Calculations on Pt4Sc5Ge6(011) surface [Immm] with r2SCAN yield an adsorption energy of whole CH4 in r2SCAN of -0.20 eV.
Calculations on Pd2Mg5 [P63/mmc] with r2SCAN yield a density of 4.20 g/cm³, an energy above competing phases of -4 meV/atom, a cohesive energy of 2.86 eV/atom and a states at Fermi level of 0.38 per eV per atom.
Calculations on the (01-18) surface of ErZr2Fe9 [R-3m] with r2SCAN yield a surface energy of 2.26 J/m2.
Calculations on a neutral O vacancy in Y5Ru2O12 [C2/m] (O-rich) with r2SCAN yield a defect formation energy of 3.68 eV.
Calculations on Zn7RuO16 [R-3] with r2SCAN yield a volume of 9.6 Å³/atom.
With r2SCAN, we obtain for a neutral O vacancy in Ca2FeIrO6 [P21/c] (O-rich) a defect formation energy of 3.16 eV.
With RPA, on RPBE's structures, we obtain for the (001) surface of BaNiGe [Pnma] an adsorption energy of H in the RPA of -0.26 eV, an adsorption energy of CO in the RPA of -0.24 eV and an adsorption energy of H less that of CO in the RPA of -0.02 eV.
Calculations on manganese dinitrate(111) surface [Pa-3] with r2SCAN+rVV10 yield a semilocal electron affinity of 4.39 eV and a semilocal ionisation energy of 6.82 eV.